Computed values

Formula, Symmetry, System, Method, Result
Pu3Al, "P4mm, no. 99", "neutral V_Pu (4-fold site), 32-atom supercell", DFT (r2SCAN), density of states within about 0.4 eV of the Fermi level 1.568 states/eV per atom; spin polarisation near the Fermi level 3.31 %; net spin moment of the cell 6.538 μB; largest spin moment on one atom 5.135 μB
Ti4TaAl5, "P4/mmm, no. 123", "Pb_Al (site 2 of 3), substituted fraction x = 1/20", r2SCAN+SOC, density of states within about 0.4 eV of the Fermi level 0.719 states/eV per atom
In4Sb3Se, "I-42m, no. 121", -, DFT (PBEsol), density of states within about 0.4 eV of the Fermi level 0.300 states/eV per atom
FeV2O4, "Fd-3m, no. 227", -, v2-sregTM, density of states within about 0.4 eV of the Fermi level 0.684 states/eV per atom; largest spin moment on one atom 3.424 μB
TiSnS3Se, Imm2, -, r2SCAN+SOC, density of states within about 0.4 eV of the Fermi level 0.145 states/eV per atom
In4Al2N5As, "Cm, no. 8", -, r2SCAN+D3(BJ), density of states within about 0.4 eV of the Fermi level 0.065 states/eV per atom
Hf5In3, "Cmmm, no. 65", "neutral V_Hf (site 3 of 3), 32-atom supercell", r2SCAN+D3(BJ), density of states within about 0.4 eV of the Fermi level 0.782 states/eV per atom
ZrNbCo4, "F-43m, no. 216", "W_Zr, substituted fraction x = 1/4", rMS-RPBEl, density of states within about 0.4 eV of the Fermi level 1.119 states/eV per atom; spin polarisation near the Fermi level -6.53 %; net spin moment of the cell 20.5 μB; largest spin moment on one atom 1.414 μB
Hf5Sb3, "Fmmm, no. 69", "neutral V_Hf (4-fold site), 32-atom supercell", DFT (PBEsol), density of states within about 0.4 eV of the Fermi level 0.553 states/eV per atom
Ca3Cu7Ga2, C2/m, -, DFT (LDA), density of states within about 0.4 eV of the Fermi level 0.470 states/eV per atom
TiCo2Ni3Al4, "P4mm, no. 99", "Zn_Al (site 2 of 4), Zn doping level: 25%", DFT (PBEsol), density of states within about 0.4 eV of the Fermi level 0.638 states/eV per atom
Sc5CuZn4, "P4/mmm, no. 123", "neutral V_Sc (site 3 of 3), 40-atom supercell", DFT (r2SCAN), density of states within about 0.4 eV of the Fermi level 0.716 states/eV per atom